{"formula": "monoclinic ZrWSn2Se4S4", "sg": "C2/m", "case": "+1.5% equibiaxial strain in (100)", "xc": "MACE-MPA-0 (machine-learned potential)", "cell volume per atom [A^3/atom]": 25.7}